First-principles data

Within transition-state theory on rev-vdW-DF2//r2SCAN+rVV10, the reaction [C2H3O2]* + Hf(NMe2)4 → NMe2* + [C2H3O2]Hf(NMe2)3* (Hf(NMe2)4 = tetrakis(dimethylamido)hafnium) at a full inhibitor layer of acetic acid (bound by AcOH → C2H3O2* + H*; 3.2 per nm²) on bare TiSi2 (C54) (001) (1.57 nm² periodic slab, gas held at 10 Pa) (remark: not checked against measurements; from a constrained structure, not a true saddle; the product can fall back, so it assumes a further step that takes 1 s; the slab has a lower form; with estimated vibrations) is found to have a log10(net TOF / s⁻¹) at 150 °C, without competing reactions of -17.3, a log10(net TOF / s⁻¹) at 250 °C, without competing reactions of -17.8 and a log10(net TOF / s⁻¹) at 350 °C, without competing reactions of -18.2.